compound, space group, system, method, remark, result
trigonal Sn4TaS6Se4, No. 156, "N dopant on a S site (site 6 of 6), 1/18 substitution", r²SCAN, -, density of states N(E) averaged over approximately E_F ± 0.4 eV 0.277 states/eV per atom
trigonal AlNb3C2N2, No. 156, "neutral Nb-site vacancy (next to 4 C), supercell size: 32 atoms", LAK, -, density of states N(E) averaged over approximately E_F ± 0.4 eV 0.381 states/eV per atom
WAl5, P6322, "La substituting for W, 1 in 8", HSE06, -, density of states N(E) averaged over approximately E_F ± 0.4 eV 0.222 states/eV per atom
cubic ZnFe4Ta, No. 216, "neutral N interstitial, supercell size: 24 atoms", r2SCAN+rVV10, -, density of states N(E) averaged over approximately E_F ± 0.4 eV 0.608 states/eV per atom; spin polarization near the Fermi level -7.10 %; total magnetic moment per cell 27.86 Bohr magnetons; maximum spin magnetic moment on a single atom 2.376 Bohr magnetons
tetragonal YSi3, No. 139, "Sn dopant on a Si site (site 2 of 2), 1/24 substitution", PBEsol, -, density of states N(E) averaged over approximately E_F ± 0.4 eV 0.383 states/eV per atom
Ba5V5O14, P-3m1, "Ti substituting for V (site 2 of 3), 1 in 5", r²SCAN, "doubtful: the run may have ended in a false, metastable or unconverged electronic or spin state", density of states N(E) averaged over approximately E_F ± 0.4 eV 0.281 states/eV per atom; spin polarization near the Fermi level 92.74 %
orthorhombic RhLaLiSi2, No. 22, -, HSE03, -, density of states N(E) averaged over approximately E_F ± 0.4 eV 0.471 states/eV per atom
HfTi3C2N2, Pmmm, -, WC, -, density of states N(E) averaged over approximately E_F ± 0.4 eV 0.306 states/eV per atom
trigonal TaZr2Hf3N6, No. 156, "neutral antisite Hf on the Zr sublattice (site 2 of 2), supercell size: 48 atoms", r2SCAN-L, -, density of states N(E) averaged over approximately E_F ± 0.4 eV 0.280 states/eV per atom
cubic Ir7Fe, No. 225, "neutral Ir-site vacancy (site 1 of 3), supercell size: 32 atoms", PBEsol, -, density of states N(E) averaged over approximately E_F ± 0.4 eV 0.998 states/eV per atom; spin polarization near the Fermi level 1.23 %; maximum spin magnetic moment on a single atom 2.603 Bohr magnetons
WAs2, C2/m, "Ga substituting for W, 1 in 12", HSE06, -, density of states N(E) averaged over approximately E_F ± 0.4 eV 0.321 states/eV per atom
CsCl-type RuTi, -, "Pb dopant on a Ru site, 6.25% Pb doping", PBEsol, -, density of states N(E) averaged over approximately E_F ± 0.4 eV 0.432 states/eV per atom